Task: estimate the mTASK result for Br1 Cl5 Rb2 Ti1 in I4mm (+0.75% uniaxial strain along [110]).
Answer: calculated band gap E_g 2.91 eV

Q: What does LDA give for C20H12N4S4 in C2/c (at 3 GPa)?
A: The calculated band gap E_g is 1.18 eV.

Task: estimate the EAM (force field) result for Al5 Co2 Pt1 in I4/mmm (remark: doubtful: it relaxed to a cell whose proportions differ from the given one's by over 8%).
Answer: incompressibility 139 GPa

Task: estimate the PBEsol result for ordered Sn0.5Si2.5N4 in I-4.
Answer: C13 188.1 GPa, C33 308.7 GPa, C44 158.4 GPa, Poisson's ratio (Voigt–Reuss–Hill average) 0.289, Vickers hardness predicted by an empirical model 17.36 GPa and longitudinal wave speed c_L in a polycrystal 9.590 km/s

Q: What does r2SCAN give for ordered AlAs0.8P0.2 in I-4?
A: The incompressibility is 79 GPa.

Q: What does r2SCAN give for Al1 Rh2 W1 in P4/mmm (+1% biaxial strain in the (100) plane)?
A: The lattice constant c is 7.045 Å, the theoretical density is 12.28 g cm⁻³, the average nearest-neighbor distance is 2.623 Å, the minimum first-shell distance around W is 2.754 Å, the maximum distance from W to its first-shell neighbors is 2.850 Å and the perpendicular strain ε_⊥ along the (100) normal is -0.573 %.

Q: What does PBEsol give for Ba1 O1 Sn1 Sr2 in P4/mmm?
A: The C44 is 30.85 GPa, the Poisson's ratio (Voigt–Reuss–Hill average) is 0.207, the longitudinal wave speed c_L in a polycrystal is 4.145 km/s, the transverse sound velocity v_t of the polycrystalline aggregate is 2.520 km/s and the Debye temperature from elastic constants is 272.2 K.

Task: estimate the CHGNet 0.3.0 (machine-learned potential) result for Ag4 Au2 Ni1 Pt1 in Pm (-1.5% biaxial strain in the (001) plane).
Answer: E(ε) − E(0) 3.963 meV per atom and direction-averaged in-plane stress σ_ip (positive for tension) -2.649 GPa